Calculated properties

magnesium- and antimony-doped TiO2 anatase (1 Mg and 2 Sb in place of titanium in 16 formula units), lowest arrangement found, stress-free, space group C2, the ideal anatase cell's axes a ≤ b, single domain at 0 K and fixed strain by r2SCAN+rVV10 with PBEsol's Born charges and ε∞ (remark: this method missed its lab check) => average static permittivity ⟨εs⟩ 37.4, static εr (E ∥ a) 45.0, static dielectric constant along b 45.0, static εr along c 22.2
P42/nmc-phase Hf0.75Zr0.25O2 whose cation sites are 6.25% Ca and whose O sites are 3.12% vacant, the vacancies compensating the dopant, stress-free, one quasi-random Hf23Zr7Ca2O62 cell by HSE06 (remark: the same calculation in r2SCAN+rVV10 missed its lab check; the tetragonal cell is distorted, and is tetragonal only on average; linear only in small fields) => orientationally averaged static dielectric constant, clamped cell 33.5, lowest principal static κ at fixed strain 24.9, second-largest principal static permittivity at constant strain 31.9, largest principal low-frequency dielectric constant, clamped (fixed strain) 43.7
monoclinic HfO2, space group P21/c, doped with holmium (12.5% of cation sites) and containing 3.12% compensating oxygen vacancies, stress-free, one quasi-random Hf28Ho4O62 cell by r2SCAN+rVV10 => orientationally averaged static dielectric constant, clamped cell 17.1, lowest principal static κ at fixed strain 14.8, second-largest principal static permittivity at constant strain 17.5, largest principal low-frequency dielectric constant, clamped (fixed strain) 19.0
monoclinic (P21/c) Hf0.5Zr0.5O2 with Y on 6.25% of the cation sites and W on 3.12% of the cation sites, stress-free, one quasi-random Zr15Hf14Y2WO64 cell by PBEsol => orientationally averaged static dielectric constant, clamped cell 20.1, lowest principal static κ at fixed strain 16.2, second-largest principal static permittivity at constant strain 20.9, largest principal low-frequency dielectric constant, clamped (fixed strain) 23.1
polar orthorhombic (Pca21) ZrO2 with Mg on 6.25% of the cation sites and W on 6.25% of the cation sites, stress-free, one quasi-random Zr28Mg2W2O64 cell by PBEsol => orientationally averaged static dielectric constant, clamped cell 27.3, εaa(0) at fixed strain, a being the long axis 22.9, strain-clamped static dielectric constant εbb 29.6, clamped static relative permittivity along the polar axis c 29.3
Ca/W co-substituted Pca2₁ HfO2 (Ca on 6.25% of cation sites, W on 6.25% of cation sites), stress-free, one quasi-random Hf28Ca2W2O64 cell by r2SCAN+rVV10 => orientationally averaged static dielectric constant, clamped cell 22.4, εaa(0) at fixed strain, a being the long axis 19.8, strain-clamped static dielectric constant εbb 24.4, clamped static relative permittivity along the polar axis c 23.0
Ca-substituted Ruddlesden-Popper Sr4Ti3O10 (2 Ca on Sr sites per 2 f.u.), lowest arrangement found, stress-free, space group Pc, the ideal Ruddlesden-Popper cell's axes a ≤ b, single domain at 0 K and fixed strain by PBEsol (remark: the same calculation in r2SCAN+rVV10 missed its lab check; the Ruddlesden-Popper cell can't hold tilts that may lower it; the cell is polar, so this may be a frozen ferroelectric's response) => average static permittivity ⟨εs⟩ 146, static εr (E ∥ a) 199, static dielectric constant along b 199, static εr along c 39.4
Si-alloyed BaZrO3 perovskite with 1 Si on the Zr sublattice per 8 formula units, stress-free, space group Cm, pseudocubic axes a ≤ b ≤ c, single domain at 0 K and fixed strain by r2SCAN+rVV10 with PBEsol's Born charges and ε∞ (remark: this method missed its lab check; functionals disagree over twofold along one direction; functionals disagree on how polar it is; the cell is polar, so this may be a frozen ferroelectric's response; its symmetry isn't settled) => average static permittivity ⟨εs⟩ 47.7, static εr (E ∥ a) 47.6, static dielectric constant along b 47.6, static εr along c 47.8